Computed values

r2SCAN+D4 predicts that GaAlTe2 (Cm) has an energy of formation of -0.45 eV/atom. r2SCAN+rVV10 gives Ca2PbO4 (Pbam) an energy of formation of -2.43 eV/atom.